Calculations on intermetallic Fe<sub>3</sub>Pt<sub>2</sub>Pd<sub>3</sub> (space group P-4m2, tetragonal) with SevenNet-l3i5 (machine-learned potential) yield a stiffness matrix element C11 of 136.2 GPa, a stiffness matrix element C12 of 183.4 GPa, a stiffness matrix element C13 of 106.0 GPa, a stiffness matrix element C33 of 160.2 GPa and a stiffness matrix element C44 of 36.26 GPa.
Calculations on NaBaCdP (space group P4/nmm) with GGA-PBEsol (remark: doubtful: the cell is unstable against strain in DFT) yield a stiffness matrix element C11 of 33.31 GPa, a stiffness matrix element C12 of 31.17 GPa, a stiffness matrix element C13 of 19.97 GPa, a stiffness matrix element C33 of 32.47 GPa and a stiffness matrix element C44 of 9.75 GPa.